When tricarbonyl(trimethylenemethane)ruthenium adsorbed on amorphous Si2N2O with surface coverages of 1.7 nm⁻² for NH2, 3.4 nm⁻² for OH and 3.4 nm⁻² for NH (1.18 nm² cell) is calculated with transition-state theory on ωB97M-V//r2SCAN+rVV10 (remark: not checked against measurements; one patch of a glass that a learned potential made; the slab has a lower form), the Arrhenius Ea for molecular desorption at 250 °C is 0.66 eV, the log10 of the rate coefficient for molecular desorption in s⁻¹ at 150 °C is 9.3, the log10 of the rate coefficient for molecular desorption in s⁻¹ at 250 °C is 10.8, the log10 of the rate coefficient for molecular desorption in s⁻¹ at 350 °C is 11.8 and the log10 of the rate coefficient for molecular desorption in s⁻¹ at 450 °C is 12.5.
When MoCl5 adsorbed on amorphous HfO2 with 6.7 OH/nm² (1.19 nm² cell) is calculated with transition-state theory on optB88-vdW//r2SCAN+rVV10 (remark: not checked against measurements; includes a rearrangement of the surface; one patch of a glass that a learned potential made), the Arrhenius Ea for molecular desorption at 250 °C is 2.61 eV, the log10 of the rate coefficient for molecular desorption in s⁻¹ at 150 °C is -13.1, the log10 of the rate coefficient for molecular desorption in s⁻¹ at 250 °C is -7.1, the log10 of the rate coefficient for molecular desorption in s⁻¹ at 350 °C is -3.1 and the log10 of the rate coefficient for molecular desorption in s⁻¹ at 450 °C is -0.2.
When ethanol adsorbed on bare W(110) surface (1.13 nm² cell) is calculated with transition-state theory on rev-vdW-DF2//r2SCAN+rVV10 (remark: this method missed its lab check on desorption), the Arrhenius Ea for molecular desorption at 250 °C is 0.86 eV, the log10 of the rate coefficient for molecular desorption in s⁻¹ at 150 °C is 6.1, the log10 of the rate coefficient for molecular desorption in s⁻¹ at 250 °C is 8.0, the log10 of the rate coefficient for molecular desorption in s⁻¹ at 350 °C is 9.4 and the log10 of the rate coefficient for molecular desorption in s⁻¹ at 450 °C is 10.3.
We ran transition-state theory on rev-vdW-DF2//r2SCAN+rVV10 on tricarbonyl(trimethylenemethane)ruthenium adsorbed on a full inhibitor layer of 2,2,6,6-tetramethyl-3,5-heptanedione (enol) (bound by Hthd → C11H19O2* + ½ H2; 1.3 per nm²), less one molecule per cell, on bare Cu(111) surface (1.48 nm² cell) (remark: not checked against measurements; the inhibitors move aside, over an unknown barrier; with estimated vibrations) and found that its Arrhenius Ea for molecular desorption at 250 °C is 0.72 eV, its log10 of the rate coefficient for molecular desorption in s⁻¹ at 150 °C is 9.0, its log10 of the rate coefficient for molecular desorption in s⁻¹ at 250 °C is 10.7 and its log10 of the rate coefficient for molecular desorption in s⁻¹ at 350 °C is 11.8.
We ran transition-state theory on r2SCAN+rVV10 on butyl(dimethylamino)dimethylsilane adsorbed on amorphous SiO2 with 4.1 OH per nm² (1.45 nm² cell) (remark: not checked against measurements; one patch of a glass that a learned potential made; the slab has a lower form) and found that its Arrhenius Ea for molecular desorption at 250 °C is 1.15 eV, its log10 of the pre-exponential for desorption of the adsorbed molecule without reaction, in s⁻¹, at 250 °C is 19.7, its log10 of the rate coefficient for molecular desorption in s⁻¹ at 150 °C is 6.0, its log10 of the rate coefficient for molecular desorption in s⁻¹ at 250 °C is 8.6, its log10 of the rate coefficient for molecular desorption in s⁻¹ at 350 °C is 10.4 and its log10 of the rate coefficient for molecular desorption in s⁻¹ at 450 °C is 11.6.
When Hf(NO3)4 adsorbed on a full inhibitor layer of acetylacetone (enol) (bound by Hacac → C5H7O2* + ½ H2; 2.5 per nm²) on bare Ru(0001) surface (1.57 nm² cell) is calculated with transition-state theory on r2SCAN+rVV10 (remark: not checked against measurements; it binds more strongly between the inhibitors; the adsorbed precursor is ionized, so this holds only at about one per cell; with estimated vibrations), the Arrhenius Ea for molecular desorption at 250 °C is 0.91 eV, the log10 of the pre-exponential for desorption of the adsorbed molecule without reaction, in s⁻¹, at 250 °C is 17.7, the log10 of the rate coefficient for molecular desorption in s⁻¹ at 150 °C is 6.8, the log10 of the rate coefficient for molecular desorption in s⁻¹ at 250 °C is 8.9 and the log10 of the rate coefficient for molecular desorption in s⁻¹ at 350 °C is 10.3.
We ran transition-state theory on ωB97M-V//r2SCAN+rVV10 on Hf(NO3)4 adsorbed on amorphous Al2O3 with 7.2 OH/nm² (1.11 nm² cell) (remark: not checked against measurements; includes a surface proton's move; one patch of a glass that a learned potential made; the slab has a lower form) and found that its Arrhenius Ea for molecular desorption at 250 °C is 2.23 eV, its log10 of the rate coefficient for molecular desorption in s⁻¹ at 150 °C is -6.7, its log10 of the rate coefficient for molecular desorption in s⁻¹ at 250 °C is -1.6, its log10 of the rate coefficient for molecular desorption in s⁻¹ at 350 °C is 1.8 and its log10 of the rate coefficient for molecular desorption in s⁻¹ at 450 °C is 4.3.
We ran transition-state theory on rev-vdW-DF2//r2SCAN+rVV10 on bis(cyclopentadienyl)dihydridomolybdenum adsorbed on Cu2O(100) with 5.6 bridging OH/nm² (model of native copper oxide) (1.43 nm² cell) (remark: not checked against measurements) and found that its Arrhenius Ea for molecular desorption at 250 °C is 0.76 eV, its log10 of the rate coefficient for molecular desorption in s⁻¹ at 150 °C is 8.1, its log10 of the rate coefficient for molecular desorption in s⁻¹ at 250 °C is 9.9, its log10 of the rate coefficient for molecular desorption in s⁻¹ at 350 °C is 11.0 and its log10 of the rate coefficient for molecular desorption in s⁻¹ at 450 °C is 11.8.
We ran transition-state theory on rev-vdW-DF2//r2SCAN+rVV10 on MoOF4 adsorbed on a full inhibitor layer of acetic acid (bound by AcOH → C2H3O2* + ½ H2; 5.6 per nm²), less one molecule per cell, on bare TiN(100) surface (1.78 nm² cell) (remark: not checked against measurements; with estimated vibrations) and found that its Arrhenius Ea for molecular desorption at 400 °C is 2.71 eV, its log10 of the rate coefficient for molecular desorption in s⁻¹ at 250 °C is -7.8, its log10 of the rate coefficient for molecular desorption in s⁻¹ at 400 °C is -1.9 and its log10 of the rate coefficient for molecular desorption in s⁻¹ at 550 °C is 1.8.
We ran transition-state theory on HSE06-D3(BJ)//r2SCAN+rVV10 on tricarbonyl(trimethylenemethane)ruthenium adsorbed on a full inhibitor layer of aniline (bound by aniline + OH* → C6H6N* + H2O; 2.3 per nm²), less one molecule per cell, on hydroxylated m-ZrO2(-111), bridging OH coverage 4.5 nm⁻² (1.33 nm² cell) (remark: not checked against measurements; with estimated vibrations) and found that its Arrhenius Ea for molecular desorption at 250 °C is 1.06 eV, its log10 of the rate coefficient for molecular desorption in s⁻¹ at 150 °C is 4.2, its log10 of the rate coefficient for molecular desorption in s⁻¹ at 250 °C is 6.7 and its log10 of the rate coefficient for molecular desorption in s⁻¹ at 350 °C is 8.3.
We ran transition-state theory on HSE06-D3(BJ)//r2SCAN+rVV10 on SiH3(NSi2H6) adsorbed on amorphous Si3N4 with 4.3×10¹⁴ cm⁻² NH2 and 4.3×10¹⁴ cm⁻² NH (1.16 nm² cell) (remark: not checked against measurements; one patch of a glass that a learned potential made; the slab has a lower form) and found that its Arrhenius Ea for molecular desorption at 250 °C is 0.80 eV, its log10 of the rate coefficient for molecular desorption in s⁻¹ at 150 °C is 7.9, its log10 of the rate coefficient for molecular desorption in s⁻¹ at 250 °C is 9.8, its log10 of the rate coefficient for molecular desorption in s⁻¹ at 350 °C is 11.0 and its log10 of the rate coefficient for molecular desorption in s⁻¹ at 450 °C is 11.9.
We ran transition-state theory on HSE06-D3(BJ)//r2SCAN+rVV10 on MoO2Cl2 adsorbed on a full inhibitor layer of trimethoxy(propyl)silane (bound by Si(nPr)(OMe)3 + H* → SiC5H13O2* + CH4O; 2.0 per nm²) on amorphous TiO2 with 4.1 OH/nm² (1.46 nm² cell) (remark: not checked against measurements; one patch of a glass that a learned potential made; with estimated vibrations) and found that its Arrhenius Ea for molecular desorption at 400 °C is 1.58 eV, its log10 of the rate coefficient for molecular desorption in s⁻¹ at 250 °C is 2.6, its log10 of the rate coefficient for molecular desorption in s⁻¹ at 400 °C is 6.0 and its log10 of the rate coefficient for molecular desorption in s⁻¹ at 550 °C is 8.2.